Computed values

crystal & space group & case & theory & remark & maximum zone-center phonon frequency (no LO-TO splitting) [1/cm] \\
\hline
AlScGaInS$_{6}$ & R3, rhombohedral & - & SevenNet-l3i5 (machine-learned potential) & without LO-TO splitting & 346 \\
Rb$_{2}$ClI & R$\bar{3}$m, rhombohedral & - & DFT (LDA) & without LO-TO splitting & 124 \\
ScPb2PS6 & Fm-3m & - & PET-OMAD-S (machine-learned potential) & without LO-TO splitting & 409 \\
CaSe$_{2}$ & I4/mmm, tetragonal & [001] axis strained uniaxially by +1% & PBE+D3(BJ) & without LO-TO splitting & 249 \\